DFT results

GGA-PBEsol run on interstitial H at the (101) twin boundary in NiSi with the MnP structure, Γ = 1/1.01 atoms/nm² (remark: not checked against measurements) finished: most negative segregation energy from an interstitial site in bulk NiSi (negative if segregation is favoured) = -0.76 eV